* HfSiO4 (space group I4_1/amd, tetragonal), Ga substitutional on Si (Ga_Si): HSE06 (remark: this charge state isn't settled) shortest Ga–O bond length, q = +1 1.73 Å, off-center displacement of Ga (charge state +1) 0.28 Å
* rhombohedral perovskite LaAlO3, Ga substitutional on Al (Ga_Al): HSE06 (remark: this charge state isn't settled) shortest Ga–O bond length, q = +2 1.81 Å, off-center displacement of Ga (charge state +2) 0.28 Å, shortest Ga–O bond length, q = 0 1.95 Å, off-center displacement of Ga (charge state 0) 0.00 Å